Computed values

With DFT-PBEsol, we obtain for a 6-atom Sb cluster on monolayer MoTe2 (unreacted with the surface) (remark: the same calculation in r2SCAN+rVV10 missed its lab check; the flat form isn't level) an energy difference between heaped or upright and flat-lying structures (former minus latter) of -1.73 eV. With HSE06+D3(BJ)//r2SCAN+rVV10, we obtain for Zn_4 on bare Si(100)-p(2×2) with tilted (buckled) dimers (adsorption only, no surface reaction) (remark: the same calculation in r2SCAN+rVV10 missed its lab check) an energy difference between heaped or upright and flat-lying structures (former minus latter) of 0.82 eV. Calculations on Ni_3 adsorbed on pristine rutile TiO₂(110) (adsorption only, no surface reaction) with rev-vdW-DF2 (remark: the same calculation in r2SCAN+rVV10 missed its lab check; depends on the slab's thickness) yield an energy difference between heaped or upright and flat-lying structures (former minus latter) of -0.12 eV.